Computed values

With HSE06 on r2SCAN geometries, we obtain for an In atom (bonded to 5 O; 2.29 Å from the defect) at an O vacancy holding one H (charge +1; as H on metal; the missing O was bonded to 4 In; nearest metals In at 2.1 Å, In at 2.3 Å, In at 2.3 Å, In at 2.5 Å and In at 3.1 Å) in amorphous In-Ga-Zn oxide (In:Ga:Zn = 3:1:1) (remark: such values missed their lab check, which had only other elements; a learned potential made the glass) a QCC C_Q for In-115 of -315 MHz.
With r2SCAN meta-GGA, we obtain for an In atom (bonded to 5 O; 3.56 Å from the defect) at an O vacancy (charge +2; the missing O was bonded to 4 In; nearest metals In at 2.5 Å, In at 2.5 Å, In at 2.5 Å, In at 2.7 Å and In at 3.5 Å) in am-In2O3 (remark: such values missed their lab check, which had only other elements; a learned potential made the glass) a QCC C_Q for In-115 of 245 MHz and an asymmetry parameter of the nuclear quadrupole interaction of 0.07.
Calculations on an In atom (bonded to 4 O; 3.69 Å from the defect) at an O vacancy holding one H (charge +1; as H on metal; the missing O was bonded to 2 In and 2 Zn; nearest metals Zn at 1.9 Å, In at 2.2 Å, In at 2.4 Å, Zn at 2.7 Å and Zn at 3.6 Å) in a-InZnO (In:Zn = 1:5) with r2SCAN meta-GGA (remark: such values missed their lab check, which had only other elements; a learned potential made the glass) yield a QCC C_Q for In-115 of -216 MHz and an asymmetry parameter of the nuclear quadrupole interaction of 0.25.
With LAK on r2SCAN geometries, we obtain for an In atom (bonded to 6 O; 3.73 Å from the defect) at an O vacancy holding two H (charge 0; as two H on metals; the missing O was bonded to 3 In; nearest metals In at 1.8 Å, In at 2.2 Å, In at 2.3 Å, In at 3.1 Å and In at 3.3 Å) in amorphous In-Zn oxide (In:Zn = 5:1) (remark: such values missed their lab check, which had only other elements; a learned potential made the glass; includes a lasting rearrangement of the glass) a QCC C_Q for In-115 of -104 MHz.
Calculations on an In atom (bonded to 5 O at 2.08 to 2.18 Å) in amorphous In-Ga-Zn oxide (In:Ga:Zn = 3:2:1) (defect-free, quenched sample 3) with r2SCAN with semicore states (remark: such values missed their lab check, which had only other elements; a learned potential made the glass) yield a QCC C_Q for In-115 of 176 MHz.
With HSE06 on r2SCAN geometries, we obtain for an In atom (bonded to 6 O; 3.68 Å from the defect) at an O vacancy (charge +2; the missing O was bonded to 1 In, 1 Ga and 2 Zn; nearest metals Zn at 1.9 Å, Zn at 2.2 Å, Ga at 2.4 Å, In at 2.6 Å and Zn at 3.1 Å) in In-Ga-Zn oxide (amorphous, 5:1:6 metal atomic ratio) (remark: such values missed their lab check, which had only other elements; a learned potential made the glass) a QCC C_Q for In-115 of 291 MHz.
Calculations on an In atom (bonded to 6 O at 2.04 to 2.48 Å) in amorphous In-Zn oxide (In:Zn = 1:1) (defect-free, quenched sample 7) with r2SCAN with semicore states (remark: such values missed their lab check, which had only other elements; a learned potential made the glass) yield a QCC C_Q for In-115 of -422 MHz.
Calculations on an In atom (bonded to 6 O; 2.74 Å from the defect) at interstitial H (charge +1; as a hydroxyl; nearest metals Zn at 2.4 Å, Zn at 2.6 Å, In at 2.7 Å, In at 2.9 Å and In at 2.9 Å) in a-InZnO (In:Zn = 2:1) with LAK on r2SCAN geometries (remark: such values missed their lab check, which had only other elements; a learned potential made the glass) yield a QCC C_Q for In-115 of 161 MHz.
Calculations on an In atom (with a share of the trapped electrons; neighbours O at 2.15, 2.16, 2.21, 2.34 and 2.35 Å; nearest metal In at 2.86 Å; 2.86 Å from the defect) at interstitial H (charge -1; as a hydroxyl; nearest metals Zn at 2.2 Å, Zn at 2.2 Å, Zn at 2.6 Å, In at 2.7 Å and In at 2.9 Å) in amorphous In-Zn oxide (In:Zn = 1:2) with LAK on r2SCAN geometries (remark: such values missed their lab check, which had only other elements; a learned potential made the glass; it may ionize in a larger cell; metals trap two of the electrons, and in HSE06 such forms are almost never as stable as charge +1) yield a QCC C_Q for In-115 of 119 MHz and an asymmetry parameter of the nuclear quadrupole interaction of 0.35.
With LAK on r2SCAN geometries, we obtain for an In atom (bonded to 6 O; to 5 O without the defect; 3.70 Å from the defect) at an O vacancy (charge +2; the missing O was bonded to 4 In; nearest metals In at 2.2 Å, In at 2.4 Å, In at 2.7 Å, In at 2.7 Å and In at 3.3 Å) in a-InGaO (In:Ga = 3:1) (remark: such values missed their lab check, which had only other elements; a learned potential made the glass; includes a lasting rearrangement of the glass) a QCC C_Q for In-115 of 179 MHz.
Calculations on an In atom (bonded to 5 O at 2.06 to 2.46 Å) in a-InGaO (In:Ga = 1:2) (defect-free, quenched sample 5) with r2SCAN with semicore states (remark: such values missed their lab check, which had only other elements; a learned potential made the glass) yield a QCC C_Q for In-115 of -91 MHz.
Calculations on an In atom (bonded to 5 O at 2.06 to 2.19 Å) in amorphous In-Ga oxide (In:Ga = 2:1) (defect-free, quenched sample 4) with LAK on r2SCAN geometries (remark: such values missed their lab check, which had only other elements; a learned potential made the glass) yield a QCC C_Q for In-115 of -155 MHz.
With LAK on r2SCAN geometries, we obtain for an In atom (bonded to 5 O and 1 H; to 6 O without the defect; 2.04 Å from the defect) at an O vacancy holding one H (charge +1; as H on metal; the missing O was bonded to 4 In; nearest metals In at 2.1 Å, In at 2.2 Å, In at 2.4 Å, In at 2.7 Å and Zn at 3.0 Å) in In-Ga-Zn oxide (amorphous, 2:1:3 metal atomic ratio) (remark: such values missed their lab check, which had only other elements; a learned potential made the glass) a QCC C_Q for In-115 of -231 MHz.
Calculations on an In atom (bonded to 5 O at 2.01 to 2.17 Å) in a-InGaO (In:Ga = 1:1) (defect-free, quenched sample 7) with LAK on r2SCAN geometries (remark: such values missed their lab check, which had only other elements; a learned potential made the glass) yield a QCC C_Q for In-115 of -168 MHz.
With LAK on r2SCAN geometries, we obtain for an In atom (bonded to 5 O; 3.49 Å from the defect) at an O vacancy with one H 3.5 Å away (charge -1; as H on metal; the missing O was bonded to 1 In and 3 Zn; the metals nearest to the vacant site are Zn at 1.5 Å, Zn at 2.0 Å, Zn at 2.1 Å, In at 2.1 Å and In at 3.5 Å) in a-InZnO (In:Zn = 1:3) (remark: such values missed their lab check, which had only other elements; a learned potential made the glass; it may ionize in a larger cell; metals trap two of the electrons, and in HSE06 such forms are almost never as stable as charge +1) a QCC C_Q for In-115 of -161 MHz.
Calculations on an In atom (bonded to 6 O at 2.11 to 2.35 Å) in a-InGaO (In:Ga = 1:5) (defect-free, quenched sample 4) with LAK on r2SCAN geometries (remark: such values missed their lab check, which had only other elements; a learned potential made the glass) yield a QCC C_Q for In-115 of 176 MHz.
With r2SCAN meta-GGA, we obtain for an In atom (bonded to 5 O; to 6 O without the defect; 2.60 Å from the defect) at an O vacancy with one H 3.4 Å away (charge -1; as H on metal; the missing O was bonded to 3 In and 1 Zn; the metals nearest to the vacant site are Ga at 1.6 Å, In at 1.7 Å, In at 2.4 Å, Zn at 3.0 Å and In at 3.6 Å) in amorphous In-Ga-Zn oxide (In:Ga:Zn = 2:1:1) (remark: such values missed their lab check, which had only other elements; a learned potential made the glass; metals trap two of the electrons, and in HSE06 such forms are almost never as stable as charge +1; the sign means little, as η is near 1) a QCC C_Q for In-115 of -188 MHz and an asymmetry parameter of the nuclear quadrupole interaction of 0.97.
Calculations on an In atom (neighbours O at 2.09, 2.10, 2.14, 2.17 and 2.49 Å; nearest metal Zn at 3.22 Å; 1.8 Å from the defect) at an O vacancy (charge +2; the missing O was bonded to 3 In; nearest metals In at 1.8 Å, In at 2.4 Å, In at 2.5 Å, In at 3.2 Å and In at 3.3 Å) in In-Ga-Zn oxide (amorphous, 10:1:1 metal atomic ratio) with LAK on r2SCAN geometries (remark: such values missed their lab check, which had only other elements; a learned potential made the glass) yield a QCC C_Q for In-115 of -220 MHz and an asymmetry parameter of the nuclear quadrupole interaction of 0.37.
Calculations on an In atom (bonded to 5 O; to 6 O without the defect; 2.67 Å from the defect) at interstitial H (charge -1; as a hydroxyl; nearest metals In at 2.6 Å, In at 2.7 Å, In at 2.7 Å, In at 2.7 Å and In at 2.7 Å) in In-Ga-Zn oxide (amorphous, 4:1:1 metal atomic ratio) with LAK on r2SCAN geometries (remark: such values missed their lab check, which had only other elements; a learned potential made the glass; the structure isn't a minimum in HSE06; it may ionize in a larger cell; metals trap two of the electrons, and in HSE06 such forms are almost never as stable as charge +1) yield a QCC C_Q for In-115 of 142 MHz.
Calculations on an In atom (bonded to 6 O; 3.63 Å from the defect) at interstitial H (charge -1; as H on metal; nearest metals Zn at 1.6 Å, Ga at 1.8 Å, Ga at 2.6 Å, Ga at 3.2 Å and In at 3.2 Å) in In-Ga-Zn oxide (amorphous, 1:2:1 metal atomic ratio) with r2SCAN meta-GGA (remark: such values missed their lab check, which had only other elements; a learned potential made the glass; usually not the lowest form at this charge; includes a lasting rearrangement of the glass) yield a QCC C_Q for In-115 of 287 MHz and an asymmetry parameter of the nuclear quadrupole interaction of 0.58.
With r2SCAN meta-GGA, we obtain for an In atom (bonded to 5 O; 2.83 Å from the defect) at an O vacancy (charge +2; the missing O was bonded to 1 In and 3 Zn; nearest metals Zn at 2.2 Å, In at 2.2 Å, Zn at 2.3 Å, Zn at 2.3 Å and In at 2.8 Å) in In-Ga-Zn oxide (amorphous, 5:1:3 metal atomic ratio) (remark: such values missed their lab check, which had only other elements; a learned potential made the glass) a QCC C_Q for In-115 of 308 MHz and an asymmetry parameter of the nuclear quadrupole interaction of 0.39.
Calculations on an In atom (bonded to 5 O; to 6 O without the defect; 2.54 Å from the defect) at an O vacancy (charge +2; the missing O was bonded to 1 In, 2 Ga and 1 Zn; nearest metals Zn at 2.2 Å, Ga at 2.3 Å, Ga at 2.3 Å, In at 2.5 Å and Ga at 3.3 Å) in amorphous In-Ga-Zn oxide (In:Ga:Zn = 2:3:1) with HSE06 on r2SCAN geometries (remark: such values missed their lab check, which had only other elements; a learned potential made the glass; includes a lasting rearrangement of the glass) yield a QCC C_Q for In-115 of 274 MHz.
With LAK on r2SCAN geometries, we obtain for an In atom (bonded to 6 O; to 5 O without the defect; 2.98 Å from the defect) at an O vacancy (charge +2; the missing O was bonded to 2 In and 1 Zn; nearest metals Zn at 2.2 Å, In at 2.3 Å, In at 2.4 Å, Zn at 2.7 Å and In at 3.0 Å) in In-Ga-Zn oxide (amorphous, 3:1:2 metal atomic ratio) (remark: such values missed their lab check, which had only other elements; a learned potential made the glass; includes a lasting rearrangement of the glass) a QCC C_Q for In-115 of 109 MHz.